When Ti<sub>2</sub>W<sub>2</sub>GeSi (space group P4mm, No. 99) is calculated with LDA, the volume is 15.3 Å³ per atom.